Calculated properties

β-Ga2O3, Li_Ga–Sn_Ga, charge +1, spin 1, on the Ga site with 4 O at a mean 1.84 Å and the Ga site with 6 O at a mean 2.00 Å, about Cs symmetry, nucleus: Ga with 4 O at 1.81 to 1.89 Å, 1.89 Å from the atom with the most spin, mean of 2 alike by r2SCAN on HSE06 geometries => net spin on the atom (in its Voronoi cell) -0.007 electrons
pristine AlN(10-10), C atom (in C2H6N; bonded to 3 H and N; C-N 1.47 Å) of the adsorbed product of the step Hf(NMe2)4 → Hf(NMe2)3* + NMe2*, θ = 1.08 nm⁻² by r2SCAN ΔSCF on r2SCAN+rVV10 geometries (remark: not checked against measurements; the product may have lower forms) => core-level C 1s binding-energy shift (relative to C bonded to 3 H and N in gaseous Hf(NMe2)4, a mean over 8 such atoms) -0.95 eV, initial-state part of the C 1s shift (relative to C bonded to 3 H and N in gaseous Hf(NMe2)4, a mean over 8 such atoms) 0.27 eV, final-state (screening) part of the C 1s shift (relative to C bonded to 3 H and N in gaseous Hf(NMe2)4, a mean over 8 such atoms) -1.22 eV